DFT results

| Compound | Space group | Method | E$_{f}$ [eV per atom] |
|---|---|---|---|
| triclinic hafnium tungsten oxide HfWO$_{5}$ | P$\bar{1}$ | r²SCAN+rVV10 | -2.96 |